According to DFT (r2SCAN), a Zn atom (neighbours O at 1.90, 1.91 and 2.12 Å; H at 1.63 Å; nearest metal Ga at 3.00 Å; 1.63 Å from the defect) at an O vacancy holding two H (charge 0; as two H on metals; the missing O was bonded to 2 Ga and 1 Zn; nearest metals Ga at 1.7 Å, Ga at 1.9 Å, Zn at 2.0 Å, Zn at 3.8 Å and In at 3.9 Å) in InGaZnO4 in the amorphous state (remark: such values missed their lab check; a learned potential made the glass) has a ⁶⁷Zn NQCC (C_Q) of 31.0 MHz and an asymmetry parameter of the nuclear quadrupole interaction of 0.60.